First-principles data

formula, case, functional, remark, isotropic ²⁹Si hyperfine parameter A_iso [MHz], ²⁹Si anisotropic hyperfine parameter b (with A∥ = a + 2b) [MHz]
4H-SiC, "Sc-P pair (ScSi–PC), 4H polytype, charge +1, spin 1/2, on the quasi-cubic site of C and the quasi-cubic site of Si, about Cs symmetry, nucleus: Si with 4 C at 1.86 to 1.88 Å, 1.86 Å from the atom with the most spin, mean of 2 alike", PBEsol on HSE06 geometries, the isotropic part lacks core polarization, 15.7, 0.42